Simulation summary

With HSE06, we obtain for AgCu2TaS4 [P-42m] a calculated band gap of 2.74 eV.